compound; symmetry; system; functional; result
Rb₂SBr₄; I4/mmm; -; HSE06; "calculated smallest direct gap 3.184 eV; shear modulus (Hill average) 5.17 GPa; Young's modulus (Hill average) 13.04 GPa; elastic constant C11 16.55 GPa; elastic constant C12 4.59 GPa; elastic constant C13 5.64 GPa"
Si3GeC2; Cmc21; +0.5% uniaxial strain along [100]; r²SCAN; calculated smallest direct gap 1.813 eV
Mg8SeTe7; Pmm2; +4.5% uniaxial strain along [010], other dimensions held; HSE06; "calculated smallest direct gap 2.772 eV; hole mass (harmonic mean over directions) 0.481 m_e; energy relative to the unstrained cell 11.97 meV/atom; uniaxial stress, positive in tension 2.536 GPa"
BaMoS₄; I4₁/a; -; r²SCAN; calculated smallest direct gap 1.386 eV
ordered Hf₀.₅Zr₀.₅Mo₂O₈; Pm; (001) plane strained biaxially by -0.8%; CAM-B3LYP; calculated smallest direct gap 8.055 eV
C₂N₄O₄Te₃; C2/c; +2% [100] uniaxial strain; r2SCAN+D3(BJ); calculated smallest direct gap 0.729 eV
C₄H₄GaI₃N₂; P-1; at a pressure of 2 GPa; rVV10; calculated smallest direct gap 2.027 eV
Zn₂HgP₆F₆; C2/m; -; DD-RSH-CAM; calculated smallest direct gap 2.079 eV